DFT results

## In3Al2P3As2 (Cm), neutral In vacancy (site 1 of 3), 30-atom cell, from the pure elements
PBEsol+D3(BJ) results
remark: doubtful: it includes the strain energy of another functional's geometry
E<sub>form</sub>: 3.90 eV

## Al1 As1 Ga3 N3 (P3m1, #156), neutral nitrogen-on-arsenic antisite defect (N<sub>As</sub>), relative to the pure elements, supercell of 32 atoms
DFT (PBE) results
E<sub>form</sub>: -1.35 eV

## Pd1 Pt1 S2 Se2 (P2<sub>1</sub>/c, #14), neutral selenium-on-palladium antisite defect (Se<sub>Pd</sub>), relative to the pure elements, supercell of 24 atoms
PET-OMat-S (machine-learned potential) results
remark: doubtful: it includes the strain energy of another functional's geometry
E<sub>form</sub>: 1.84 eV

## As2 Hf3 S3 (P-62m, #189), neutral hafnium vacancy (V<sub>Hf</sub>), relative to the pure elements, supercell of 24 atoms
DFT (PBEsol) results
E<sub>form</sub>: 4.99 eV

## C2 Si1 Sn1 (P3m1, #156), neutral silicon vacancy (V<sub>Si</sub>) (site 1 of 3), relative to the pure elements, supercell of 36 atoms
DFT (PBE) results
E<sub>form</sub>: 5.87 eV

## Al1 B4 Ga1 N6 (P3m1, #156), neutral nitrogen vacancy (V<sub>N</sub>) (site 3 of 6), relative to the pure elements, supercell of 48 atoms
MACE-MPA-0 (machine-learned potential) results
E<sub>form</sub>: 4.82 eV

## aluminum indium phosphide (AlIn<sub>3</sub>P<sub>4</sub>) (P-43m, #215), neutral indium-on-aluminum antisite defect (In<sub>Al</sub>), relative to the pure elements, supercell of 32 atoms
r2SCAN+D3(BJ)-ATM results
E<sub>form</sub>: 0.70 eV

## strontium zinc antimonide (Sr<sub>3</sub>Zn<sub>4</sub>Sb<sub>4</sub>) (C2/m, #12), neutral strontium vacancy (V<sub>Sr</sub>) (17-fold site), relative to the pure elements, supercell of 33 atoms
PET-OMat-S (machine-learned potential) results
E<sub>form</sub>: 1.67 eV

## rock-salt gallium mononitride, neutral native nitrogen interstitial (N<sub>i</sub>), Ga-rich limit, 32-atom supercell
DFT (PBE) results
E<sub>form</sub>: 3.20 eV

## CuPt-ordered GaAlAs<sub>2</sub>, neutral fluorine at an interstitial site (F<sub>i</sub>), relative to the pure elements, supercell of 28 atoms
DFT-LDA results
remark: doubtful: it includes the strain energy of another functional's geometry
E<sub>form</sub>: -2.83 eV

## W3MoSe8 (P-6m2), neutral Se vacancy (site 1 of 4), 36-atom cell, from the pure elements
DFT-LDA results
remark: doubtful: it includes the strain energy of another functional's geometry
E<sub>form</sub>: 3.25 eV

## strontium zirconium nickel phosphide (SrZrNi<sub>4</sub>P<sub>4</sub>) (C2/m, #12), neutral nickel-on-phosphorus antisite defect (Ni<sub>P</sub>) (site 1 of 2), relative to the pure elements, supercell of 30 atoms
DFT (PBEsol) results
E<sub>form</sub>: 1.67 eV

## C1 Ge1 Si2 (Cm, #8), neutral carbon vacancy (V<sub>C</sub>), 32-atom supercell, +2% in-plane biaxial strain, (10-10)-oriented in the ordered crystal's frame, pure-element reservoirs
PET-OMat-S (machine-learned potential) results
E<sub>form</sub>: -2.11 eV

## yttrium orthoniobate (P2/c, #13), neutral oxygen vacancy (V<sub>O</sub>) (4-fold site), relative to the pure elements, supercell of 24 atoms
DFT (PBEsol) results
E<sub>form</sub>: 5.82 eV

## aluminum gallium phosphide (Al<sub>3</sub>GaP<sub>4</sub>) (P-43m, #215), neutral native phosphorus interstitial (P<sub>i</sub>), relative to the pure elements, supercell of 32 atoms
DFT (PBE) results
E<sub>form</sub>: 3.28 eV

## indium gallium aluminum arsenide (In<sub>3</sub>Ga<sub>4</sub>AlAs<sub>8</sub>) (Pm, #6), neutral aluminum-on-gallium antisite defect (Al<sub>Ga</sub>) (site 4 of 4), relative to the pure elements, supercell of 32 atoms
PET-OMAD-S+D3(BJ) (machine-learned potential) results
E<sub>form</sub>: -0.19 eV